First-principles data

r2SCAN-D4//ωB97X-D3(BJ) gives gaseous SnMe3(SiH3) (name: trimethyl(silyl)tin) (remark: not checked against measurements) a vertical ionization energy of 8.93 eV and an adiabatic ionization energy of 8.14 eV. rev-vdW-DF2 predicts that the band of the antisymmetric N-H stretch of weakly hydrogen-bonded NH2 bonded to Si (7 modes per cell) at the reacting site before the step N-H* + HfCl4 → N-HfCl3* + HCl on α-cristobalite SiO2(101) with 4.9 NH2 per nm² (1.6 nm² cell) (remark: not checked against measurements; one of several forms of this termination) has an infrared intensity (per cell, field normal to the surface) of 31 km/mol. PBEsol on r2SCAN geometries gives interstitial W in amorphous Zr41Si11N48 (initially placed in the largest voids and relaxed, averaged over sites) (remark: not checked against measurements; a learned potential made the glass) a solution energy (against bulk W) of 1.11 eV. DFT (r2SCAN) gives an O atom (neighbours Ga at 1.90 Å (which has 4 O), Ga at 1.96 Å (3 O), Ga at 1.99 Å (4 O); 2.03 Å from the defect) at an O vacancy (charge 0; the missing O was bonded to 2 Ga and 1 Zn; nearest metals Ga at 1.7 Å, Ga at 1.8 Å, Zn at 1.9 Å, Zn at 2.9 Å and Zn at 3.6 Å) in low-density amorphous structure of InGaZnO4 at 5.24 grams per cubic centimetre (remark: not checked against measurements; a learned potential made the glass; with the core hole its sign may differ) an initial-state O 1s binding-energy shift (relative to its element's mean in the defect-free film) of 0.62 eV and an initial-state O 1s binding-energy shift (relative to the same atom without the defect) of 0.64 eV. rev-vdW-DF2 gives CoCp(CO)2 adsorbed on bare Ir(111) (coverage 0.98 per nm², reacted: split into CoC5H5 (on Ir) and 2 × CO (on Ir), 2 Co-C bonds opened) (remark: the same calculation in r2SCAN+rVV10 missed its lab check; other products may be lower) a reactive adsorption energy from the gas (negative if exothermic) of -3.90 eV. DFT (r2SCAN) gives a single In atom inserted into the a-Si:H network at 10 at.% H (charge state +2, E_F at midgap, averaged over the lowest-energy site of each cell) (remark: not checked against measurements; a learned potential made the glass; charge or spin leaves the guest in some cells; the glass settled further in some cells) a solution energy (against bulk In) of 1.07 eV and a solution energy (against a free In atom) of -1.33 eV. ωB97M-V//PBE0-D3(BJ) predicts that the gas-phase reaction SiH3(NsBu2) + H2O → SiH3(OH) + HNsBu2 (remark: not checked against measurements) has a reaction enthalpy at 298 K of -42.1 kJ/mol, a Gibbs energy of reaction at 298 K and 1 bar of -50 kJ/mol, a Gibbs energy of reaction at 500 K and 1 bar of -56 kJ/mol and a Gibbs energy of reaction at 700 K and 1 bar of -62 kJ/mol. RPBE on rescaled r2SCAN geometries predicts that a freestanding 0.67-nm-thick (110)-oriented thin film of Rh (Fm-3m) (slab of 5 atomic layers, ordered F adlayer (9.8 atoms/nm²) on the top surface) (remark: this method missed its lab check on elements' work functions) has a work function (mean of the top and bottom faces) of 5.74 eV.